Computed values

1. bare Pt(111), butylphosphonic acid adsorbed, 1.07 nm² cell: transition-state theory on rev-vdW-DF2//r2SCAN+rVV10 (remark: this method missed its lab check on desorption; its electronic state is in doubt) Arrhenius activation energy of molecular desorption (250 °C) 1.25 eV, log10 of the rate constant of molecular desorption in s⁻¹ (150 °C) 4.2, log10 of the rate constant of molecular desorption in s⁻¹ (250 °C) 7.1, log10 of the rate constant of molecular desorption in s⁻¹ (350 °C) 9.0, log10 of the rate constant of molecular desorption in s⁻¹ (450 °C) 10.4
2. short-circuited Pt/PbTiO3/Pt heterostructure (tetragonal P4mm film, all layers (001)-oriented), 16 cation planes thick, ending in TiO2 below and PbO above, fcc Pt strained to fit the film, abrupt single-domain model, polarized away from the top interface, planes counted from the interface that the polarization points away from: r2SCAN+rVV10 (remark: not checked against measurements) mean cation Bader charge in cation plane 13 1.43 e, mean cation Bader charge in cation plane 14 2.30 e, mean cation Bader charge in cation plane 15 1.44 e, mean cation Bader charge in cation plane 16 2.12 e
3. a free-standing (101) film of 5 cation layers cut from tetragonal (P42/nmc) ZrO2, indexed on a 3.6 × 3.6 × 5.2 Å cell, at +1.5% biaxial strain, bare: r2SCAN+rVV10 (remark: the same calculation in HSE06 missed its lab check; it may have no barrier to the lower form; only metastable; the k-mesh can miss a band edge) ionisation energy (from the bulk band edge, mean of both faces) 7.47 eV
4. Al(N(CH3)2) adsorbed on Al-terminated Al3Ta(110): r2SCAN+rVV10//rev-vdW-DF2 (remark: the same calculation in rev-vdW-DF2 missed its lab check) formation energy (against Al(s), CH4(g), NH3(g) and H2(g)) 1.50 eV
5. gas-phase atomization of PtH to Pt + H: B2GP-PLYP-D3(BJ)//ωB97X-D3(BJ) (remark: not checked against measurements; a ground state's spin is unsure) bond dissociation energy at 0 K 3.37 eV
6. amorphous InGaZnO4 cooled from the melt at 270 K/ps, O atom (bonded to 1 In, 2 Ga and 1 Zn; 2.68 Å from the defect) at an O vacancy holding two H (charge +2; as one H on metal and a hydroxyl; the missing O was bonded to 2 In and 2 Zn; nearest metals Zn at 1.7 Å, Zn at 1.9 Å, In at 2.9 Å, In at 3.4 Å and Ga at 3.5 Å): DFT (r2SCAN) (remark: not checked against measurements; a learned potential made the glass; includes a lasting rearrangement of the glass; without the cell's charged background, about 0.2 eV higher per unit of positive charge; with the core hole its sign may differ) initial-state O 1s binding-energy shift (relative to its element's mean in the defect-free film) 0.16 eV, initial-state O 1s binding-energy shift (relative to the same atom without the defect) 0.07 eV
7. single Mo adatom at a close-packed step on Mo(110) with Sn in every other edge site: DFT-PBEsol (remark: the same calculation in r2SCAN+rVV10 missed its lab check on metal adatoms; the adatom is metastable, as it's lower once it enters or rearranges the surface; the added element's arrangement is assumed) adsorption energy at the step's foot, from the free atom (negative if bound) -6.404 eV
8. Al3Sc (Pm-3m, no. 221), Sc_Al–Al_i complex, lowest-energy structure identified: r2SCAN + dilute-defect thermodynamics (remark: not checked against measurements) effective (Arrhenius) formation energy at 300 °C (stoichiometric crystal) 4.29 eV, effective (Arrhenius) formation energy at 300 °C (0.2 at.% excess Al) 5.57 eV, effective (Arrhenius) formation energy at 300 °C (0.2 at.% excess Sc) 2.96 eV
9. graphite(0001), one impact of a neutral 14 eV Ar atom, incident at 60° from the normal, on a line that passes 1.74 Å from C at the top and 1.03 Å from C at the top, slab at 0 K, depths below the host's highest atom, negative above it: r2SCAN molecular dynamics (remark: one trajectory, not a mean) kinetic energy of the slab (at 1.3 fs) 0.00 eV, kinetic energy of the slab (at 9.2 fs) 0.00 eV, kinetic energy of the slab (at 17.1 fs) 0.01 eV, kinetic energy of the slab (at 25.1 fs) 0.03 eV, kinetic energy of the slab (at 33.3 fs) 0.18 eV, kinetic energy of the slab (at 41.9 fs) 0.76 eV
10. B-doped wurtzite GaN with B on 16.7% of cation sites, (0001) film, 0% epitaxial strain, one Ga40B8N48 SQS supercell: r2SCAN+rVV10 (remark: this method missed its lab check) optical permittivity perpendicular to c 5.35, optical permittivity along c 5.60
11. third transition state in the aqueous cleavage of the Si-N bond of Si(NHSiH3)2(OH)-NHSiH3 (a cluster model of silicon nitride) by H3PO4 with H3O⁺, 3 further explicit waters, etchant at 1 mol/L, its parts already together, associative path; at this point: Si-N breaks: B3LYP-D4/C-PCM Si-N distance (bond to the leaving group) 2.682 Å, magnitude of the imaginary frequency 88 cm-1
12. unsupported 8-cation-layer slab model of the (110) surface of cubic fluorite CeO2 (Fm-3m), with 4 adsorbed HF per face in a 42 Å² surface unit cell: r2SCAN on r2SCAN+rVV10 geometries (remark: not checked against measurements; sensitive to the arrangement of H) magnitude of the difference between its faces' vacuum levels 0.01 eV
13. the reaction Si2H6* → SiH3SiH2* + H* on Ir(111) precovered with 3.1 acac per nm², 1.61 nm² cell, acac: acetylacetonate: optB88-vdW//rev-vdW-DF2 (remark: the same calculation in rev-vdW-DF2 missed its lab check on clean surfaces' barriers; it may split as it lands; the layer has a lower arrangement that the search missed; the barrier may be too high, as the path starts above the reactants' lowest state; the layer rearranges into a higher form than its reference, and a lower one may exist; the search may have missed a lower arrangement of the layer; the saddle is mainly another motion than the bond's breaking) activation barrier from the adsorbed reactant 0.67 eV
14. the gas-phase dissociation MoCl2(NH2)⁻ → MoCl(NH2) + Cl⁻: ωB97M-V//ωB97X-D3(BJ) (remark: not checked against measurements) dissociation energy at 0 K 2.19 eV
15. IrSn4 (Ccce, no. 68), r2SCAN cell and atomic positions, with b > a > c: PBEsol + Boltzmann transport with a constant mean free path (remark: not checked against measurements) transverse orbital magnetoresistance Δρ/ρ (averaged over three axes, with field times mean free path at 100 T nm) 3.4 %, transverse orbital magnetoresistance Δρ/ρ (averaged over three axes, with field times mean free path at 1000 T nm) 66 %, longitudinal orbital magnetoresistance Δρ/ρ (averaged over three axes, with field times mean free path at 100 T nm) 1.9 %, longitudinal orbital magnetoresistance Δρ/ρ (averaged over three axes, with field times mean free path at 1000 T nm) 28 %
16. wurtzite CoO(0001) with 5.7 bridging OH per nm² (a model of native cobalt oxide), acetylacetone (enol) adsorbed, surface cell area 1.40 nm²: transition-state theory on optB88-vdW//r2SCAN+rVV10 (remark: not checked against measurements; this method nearly closes the oxide's gap) Arrhenius activation energy of molecular desorption (250 °C) 0.68 eV, log10 of the rate constant of molecular desorption in s⁻¹ (150 °C) 9.5, log10 of the rate constant of molecular desorption in s⁻¹ (250 °C) 11.0, log10 of the rate constant of molecular desorption in s⁻¹ (350 °C) 12.1, log10 of the rate constant of molecular desorption in s⁻¹ (450 °C) 12.8